Within DFT (PBE), ordered Ga₁.₅Al₀.₅NAs [P3m1, No. 156] (fixed Ga₃AlN₂P₂ cell) is found to have a density of states within about 0.2 eV of the Fermi level of 0.115 states/eV per atom.

PdPtSi [F4̄3m, No. 216] (+1.5% axial strain in the [001] direction) was studied in DFT (PBE) (remark: doubtful), where its density of states within about 0.2 eV of the Fermi level equals 1.175 states/eV per atom, its mean Fermi velocity equals 3.368 10⁵ m/s, its energy relative to the unstrained cell equals -4.784 meV/atom and its uniaxial stress, positive in tension equals 23.88 GPa.

Within r2SCAN meta-GGA, MoCoNiSi6 [P3m1] is found to have a density of states within about 0.2 eV of the Fermi level of 0.310 states/eV per atom.

Within AM05, Mo₂W [P3̄m1, No. 164] (+1.2% (0001) biaxial strain) is found to have a density of states within about 0.2 eV of the Fermi level of 0.571 states/eV per atom and a mean Fermi velocity of 7.262 10⁵ m/s.

Within DFT (PBE), hcp platinum is found to have a density of states within about 0.2 eV of the Fermi level of 1.815 states/eV per atom and a mean Fermi velocity of 3.875 10⁵ m/s.

Ta4Ru2N3 [C2/m] (on the lattice of Ta4Nb2N3) was studied in r2SCAN meta-GGA, where its density of states within about 0.2 eV of the Fermi level equals 0.628 states/eV per atom.

Within r2SCAN meta-GGA, TaWS₃Se [P3m1, No. 156] (fixed WReS₃Se cell) is found to have a density of states within about 0.2 eV of the Fermi level of 0.385 states/eV per atom.

VMoTe₄ [P6̄m2, No. 187] was studied in rev-vdW-DF2, where its density of states within about 0.2 eV of the Fermi level equals 0.301 states/eV per atom, its spin polarisation near the Fermi level equals -24.99 % and its largest spin moment on one atom equals 0.858 μB.